With r2SCAN+rVV10, we obtain for YAg(100) grown on BaSrTi2O6(110) [perovskite (100)] a smallest cross-interface atomic separation of 2.33 Å and an interface dipole Δ of -0.509 eV.
Calculations on P63/mmc C(0001) on Fm-3m CeO2(111) with r2SCAN+rVV10 yield a smallest cross-interface atomic separation of 3.17 Å and an interface dipole Δ of -0.308 eV.
Calculations on Pnnm CuSe2(010) on R-3m Bi2Te3(0001) with r2SCAN+rVV10 yield a smallest cross-interface atomic separation of 3.48 Å and an interface dipole Δ of 0.238 eV.
With r2SCAN+rVV10, we obtain for P213 CoSi(110) on R3c Ag3AsS3(11-20) a smallest cross-interface atomic separation of 2.13 Å and an interface dipole Δ of 0.506 eV.
Calculations on Bi4Ge3O12(100) grown on SiO2(001) [I-42d] with r2SCAN+rVV10 yield a smallest cross-interface atomic separation of 1.60 Å.
With r2SCAN+rVV10, we obtain for Al(100) grown on Si3Ge(110) [diamond structure (100)], coincidence cell 3 a smallest cross-interface atomic separation of 2.52 Å and an interface dipole Δ of -0.662 eV.
Calculations on P63/mmc Mg(10-10) on F-43m BN(110) with r2SCAN+rVV10 yield a smallest cross-interface atomic separation of 2.11 Å and an interface dipole Δ of -0.907 eV.
With r2SCAN+rVV10, we obtain for t-HfO2(001) grown on GaP(100) a smallest cross-interface atomic separation of 1.79 Å and an interface dipole Δ of -1.15 eV.
With r2SCAN+rVV10, we obtain for Ni3Se2(01-12) grown on InTaO4(110) a smallest cross-interface atomic separation of 1.88 Å and an interface dipole Δ of 0.0158 eV.
Calculations on TiSi2(010) [Fddd] grown on AgYTe2(101) with r2SCAN+rVV10 yield a smallest cross-interface atomic separation of 2.52 Å and an interface dipole Δ of -0.147 eV.
Calculations on Sr2Ge(010) grown on SiC2N4(111) with r2SCAN+rVV10 yield a smallest cross-interface atomic separation of 2.29 Å and an interface dipole Δ of -0.636 eV.
With r2SCAN+rVV10, we obtain for Pb(111) grown on AuI(001) a smallest cross-interface atomic separation of 3.69 Å and an interface dipole Δ of -0.158 eV.
With r2SCAN+rVV10, we obtain for Co2MnGe(110) grown on HfGeTe4(010) a smallest cross-interface atomic separation of 2.50 Å and an interface dipole Δ of -0.0883 eV.
With r2SCAN+rVV10, we obtain for Nb3Si2(111) grown on Sb2Te2Se(0001) a smallest cross-interface atomic separation of 2.64 Å and an interface dipole Δ of -0.240 eV.
Calculations on Co2B(101) grown on MnPt(001), coincidence cell 3 with r2SCAN+rVV10 yield a smallest cross-interface atomic separation of 2.22 Å.
With r2SCAN+rVV10, we obtain for Ccce AuSn4(010) on P21/c ZrO2(11-1), fit 2 a smallest cross-interface atomic separation of 2.14 Å and an interface dipole Δ of 0.516 eV.
With r2SCAN+rVV10, we obtain for Ag3PSe4(010) grown on Si(111) a smallest cross-interface atomic separation of 2.29 Å.
With r2SCAN+rVV10, we obtain for ZrPtGe(100) grown on LiZnP(110) a smallest cross-interface atomic separation of 2.46 Å and an interface dipole Δ of 0.142 eV.
With r2SCAN+rVV10, we obtain for P63/mcm Ti5Si3(10-10) on P-3m1 Ba3MgNb2O9(11-20) a smallest cross-interface atomic separation of 1.92 Å and an interface dipole Δ of 1.04 eV.
With r2SCAN+rVV10, we obtain for Cmcm Hf3AlN(001) on P-4m2 InGaP2(112) [zincblende (110)] a smallest cross-interface atomic separation of 2.48 Å and an interface dipole Δ of -1.01 eV.
Calculations on Pt2Si(100) grown on Sr2In2O5(100) with r2SCAN+rVV10 yield a smallest cross-interface atomic separation of 1.62 Å.
Calculations on Fm-3m Co2MnGe(110) on Pm-3m CsPbBr3(110) with r2SCAN+rVV10 yield a smallest cross-interface atomic separation of 2.46 Å and an interface dipole Δ of -0.208 eV.
Calculations on Zn(0001) grown on La2GeI2(0001) with r2SCAN+rVV10 yield a smallest cross-interface atomic separation of 3.37 Å and an interface dipole Δ of -0.362 eV.
With r2SCAN+rVV10, we obtain for Pt(111) grown on rhombohedral Ga2O3(0001) a smallest cross-interface atomic separation of 2.48 Å and an interface dipole Δ of 0.557 eV.